Simulation summary

formula; space group; system; method; remark; result
atomic H adsorbed on the Al-terminated (110) surface of D0₂₃ ZrAl₃; -; 1.47 nm² cell; rev-vdW-DF2; -; "work function (0.7 per nm²) 4.20 eV; mean Bader charge per adsorbate (0.7 per nm²) -0.83 e; work function (4.1 per nm²) 4.01 eV; mean Bader charge per adsorbate (4.1 per nm²) -0.80 e; work function (6.1 per nm²) 4.14 eV; mean Bader charge per adsorbate (6.1 per nm²) -0.80 e"
an adlayer of NO on Ir(100); -; 1.19 nm² cell; rev-vdW-DF2; -; "work function (0.8 per nm²) 5.89 eV; mean Bader charge per adsorbate (0.8 per nm²) -0.39 e; work function (3.4 per nm²) 6.07 eV; mean Bader charge per adsorbate (3.4 per nm²) -0.38 e; work function (5.0 per nm²) 6.20 eV; mean Bader charge per adsorbate (5.0 per nm²) -0.38 e"
an adlayer of SiF on Rh(100); -; 1.16 nm² cell; rev-vdW-DF2; lies above a mixture of thinner and denser layers in rev-vdW-DF2; "work function (2.6 per nm²) 6.07 eV; mean Bader charge per adsorbate (2.6 per nm²) 0.64 e"
initially bare Ru(10-10), after adsorbing 13.1 Br per nm²; -; 0.92 nm² cell; RPBE//r²SCAN+rVV10; "a rebuilt layer, which a real surface needn't reach; its electronic state is in doubt; r2SCAN+rVV10 missed its lab check on level shifts; r2SCAN+rVV10's magnetism here may be an artefact"; "work function 5.91 eV; change in work function from the unmodified surface 1.34 eV"
HfN; Fm-3m; freestanding 2.93 nm (100) film, 13 atomic layers; RPBE on rescaled r²SCAN geometries; this method missed its lab check on elements' work functions; work function 2.12 eV
TaSi₂; P6₂22; freestanding NW (wire axis ∥ [10-10], D = 0.58 nm), 15 atoms per repeat, as Ta5Si10; DFT (r2SCAN); "this method missed its lab check on elements' work functions; partly reconstructed from the ideal cut"; work function 4.35 eV
initially bare CoSi2(111), ending in a Si-Co-Si trilayer, after adsorbing 0.9 N per nm²; -; 1.10 nm² cell; r²SCAN+rVV10; "a rebuilt layer, which a real surface needn't reach; r2SCAN+rVV10's magnetism here may be an artefact"; "work function 5.04 eV; change in work function from the unmodified surface -0.29 eV"
Os₂Al₃; I4/mmm; freestanding 2.12 nm (001) film, 15 atomic layers, both faces Al-terminated and cut 1.26 Å above the next Os layer; DFT (r2SCAN); this method missed its lab check on elements' work functions; work function 3.23 eV
Mo; Im-3m; freestanding 1.18 nm (111) film, 13 atomic layers, with 5.8 Cl atoms/nm² adsorbed in an ordered layer on the top face; DFT (r2SCAN); this method missed its lab check on elements' work functions; work function (mean of the top and bottom faces) 4.27 eV
TaC; Fm-3m; free-standing 0.43 nm diameter [111] nanowire, 10 atoms per repeat, as Ta5C5; DFT (r2SCAN); "this method missed its lab check on elements' work functions; partly reconstructed from the ideal cut; magnetic here, unlike the bulk, perhaps spuriously"; work function 4.12 eV
adlayer of PF₃ on the Al termination of Ni₂Al₃(10-11); -; 1.21 nm² cell; rev-vdW-DF2; "at best metastable in rev-vdW-DF2; a lone adsorbate has a lower form"; "work function (0.8 per nm²) 3.98 eV; mean Bader charge per adsorbate (0.8 per nm²) -0.36 e"
Ni; Fm-3m; freestanding NW (wire axis ∥ [100], D = 0.73 nm), 14 atoms per repeat; DFT (PBEsol); this method missed its lab check on elements' work functions; work function 4.54 eV
ZrSi₂; Cmcm; freestanding NW (wire axis ∥ [100], D = 0.93 nm), 15 atoms per repeat, as Zr5Si10; RPBE on rescaled r²SCAN geometries; "this method missed its lab check on elements' work functions; partly reconstructed from the ideal cut"; work function 3.71 eV
Al₃Sc; Pm-3m; freestanding 1.3 nm (110) film, 9 atomic layers, both faces Al-terminated, with 4.2 Cl atoms/nm² adsorbed in an ordered layer on the top face; DFT (r2SCAN); this method missed its lab check on elements' work functions; work function (mean of the top and bottom faces) 4.24 eV
Cu₃Al; Pmmn; freestanding 0.39 nm (010) film, with the a axis shorter than b, 3 atomic layers, both faces Al/Cu-terminated; RPBE on rescaled r²SCAN geometries; this method missed its lab check on elements' work functions; work function 4.08 eV
Pt₂Al₃; P-3m1; freestanding NW (wire axis ∥ [10-10], D = 1.03 nm), 38 atoms per repeat, as Al22Pt16; RPBE on rescaled r²SCAN geometries; this method missed its lab check on elements' work functions; work function 4.46 eV